Task: estimate the r²SCAN result for KYbO2 (P63/mmc).
Answer: Yb–O nearest-neighbor distance 2.26 Å and K–O nearest-neighbor distance 2.76 Å